Calculated properties

Au2InGa in P21/m by r²SCAN -> CIELAB lightness L* 92, CIELAB a* (+ red, − green) 0.00, CIE b* 1, metric chroma C*ab 1
Ca2Ir2GaAl3 in Cm by r²SCAN -> worst-axis ρ0λ 46.7 ×10⁻¹⁶ Ω m²
Bi5Se5S2 in C2/m by r²SCAN+rVV10 (remark: metallic, and in good metals electrons carry most of the heat) -> bulk-to-shear modulus ratio 2.71, vl 2.84 km/s, sound velocity vT (shear mode) 1.41 km/s, Debye sound velocity vD 1.59 km/s, ΘD 156 K, minimum lattice thermal conductivity κ_min 0.34 W m⁻¹ K⁻¹
Sr2CoRh2 in Immm by r²SCAN -> E_form -0.14 eV per atom